First-principles data

surface reaction CHCCHCHCCH_ads → CHCCHCHCC_ads + H_ads on single-crystal Mo(111) by harmonic transition-state theory on rev-vdW-DF2 (remark: this method missed its lab check on barriers) -> log10 k_fwd (s⁻¹) at 200 °C 8.4, log10 k_fwd (s⁻¹) at 300 °C 9.2, log10 k_fwd (s⁻¹) at 400 °C 9.9, log10 of the reverse rate constant in s⁻¹ at 300 °C, per site at unit coverages 5.9, log10 of the fraction of gas-phase collisions with the surface that lead to reaction at 300 °C 0.0
reaction Ru(cymene)* + O* → Ru(cyclo[C(C(CH3)2)CHCHC(CH3)CHCH])* + OH* on Ru(0001), cymene: p-cymene by harmonic transition-state theory on r²SCAN+rVV10//rev-vdW-DF2 (remark: the same calculation in rev-vdW-DF2 missed its lab check on barriers; the barrier may be too low, as DFT didn't follow the whole path) -> log10 of the site-normalized forward rate constant in s⁻¹ at unit coverages, 200 °C -2.2, log10 of the site-normalized forward rate constant in s⁻¹ at unit coverages, 300 °C 0.5, log10 of the site-normalized forward rate constant in s⁻¹ at unit coverages, 400 °C 2.4, log10 of the reverse rate constant in s⁻¹ at 300 °C, per site at unit coverages 0.9
conversion of surface-bound Me-amd and HCOOH into surface-bound HMe-amd and HCOO on rhodium (111), HMe-amd: N,N'-dimethylacetamidine, Me-amd: N,N'-dimethylacetamidinate by harmonic transition-state theory on RPBE//rev-vdW-DF2 -> log10 of the site-normalized forward rate constant in s⁻¹ at unit coverages, 200 °C 6.9, log10 of the site-normalized forward rate constant in s⁻¹ at unit coverages, 300 °C 7.8, log10 of the site-normalized forward rate constant in s⁻¹ at unit coverages, 400 °C 8.4, log10 of the reverse rate constant in s⁻¹ at 300 °C, per site at unit coverages 10.0
the reaction cyclo[CH(SiCl2)CHCHCHCH]* → (Cp)* + SiCl2* on Ni/Si-terminated NiSi(111) by harmonic transition-state theory on optB88-vdW//rev-vdW-DF2 (remark: the same calculation in rev-vdW-DF2 missed its lab check on barriers; the barrier may be too low, as DFT didn't follow the whole path) -> log10 k_fwd (s⁻¹) at 200 °C 8.3, log10 k_fwd (s⁻¹) at 300 °C 9.2, log10 k_fwd (s⁻¹) at 400 °C 9.8, log10 of the reverse rate constant in s⁻¹ at 300 °C, per site at unit coverages 6.0
the reaction Ir(CH2CHCH2)2* + O* → Ir(CH2CHCH2)(CH2CCH2)* + OH* on Ir(111) by harmonic transition-state theory on rev-vdW-DF2 (remark: this method missed its lab check on barriers; the barrier may be far too high, as the path may not begin at the reactant's lowest pose) -> log10 of the site-normalized forward rate constant in s⁻¹ at unit coverages, 200 °C -1.1, log10 of the site-normalized forward rate constant in s⁻¹ at unit coverages, 300 °C 1.5, log10 of the site-normalized forward rate constant in s⁻¹ at unit coverages, 400 °C 3.2, log10 of the reverse rate constant in s⁻¹ at 300 °C, per site at unit coverages 1.1
loss of one H atom from adsorbed CH3C(CH3)NCCH3 to the surface, forming CH3C(CH2)NCCH3* and H*, on Al-terminated CuAl2(001) (θ phase) by harmonic transition-state theory on rev-vdW-DF2 (remark: this method missed its lab check on barriers) -> log10 k_fwd (s⁻¹) at 200 °C 3.5, log10 k_fwd (s⁻¹) at 300 °C 5.1, log10 k_fwd (s⁻¹) at 400 °C 6.2, log10 of the reverse rate constant in s⁻¹ at 300 °C, per site at unit coverages 5.6
SiI3N(CH3)2(ads) → N(CH3)2(ads) + SiI3(ads) on Si-terminated t-MoSi2(112) by harmonic transition-state theory on RPBE//rev-vdW-DF2 (remark: only an estimate, as no saddle converged; further bonds break past the saddle; the reactant is unbound in this method, so this means little) -> log10 k_fwd (s⁻¹) at 200 °C 8.1, log10 k_fwd (s⁻¹) at 300 °C 9.2, log10 k_fwd (s⁻¹) at 400 °C 9.9
scission of Al(CH3)Br2* into Al(CH3)Br* and Br* on γ-TiAl(110) terminated by Al by harmonic transition-state theory on rev-vdW-DF2 (remark: this method missed its lab check on barriers) -> log10 k_fwd (s⁻¹) at 200 °C 11.5, log10 k_fwd (s⁻¹) at 300 °C 11.7, log10 k_fwd (s⁻¹) at 400 °C 11.8, log10 of the reverse rate constant in s⁻¹ at 300 °C, per site at unit coverages 12.0, log10 of the fraction of gas-phase collisions with the surface that lead to reaction at 300 °C 0.0